Calculated properties

When KMg4PAs2 (space group P4/mmm) is calculated with GGA-PBEsol, the ΔH_f is -0.62 eV/atom.
When Sc3ZrNi2 (space group P4/mmm) (on the lattice of Sc3ZrPd2) is calculated with r²SCAN, the nearest-neighbor distance averaged over all atoms is 2.884 Å and the average nearest-neighbor distance at the 13-coordinate Ni site is 2.980 Å.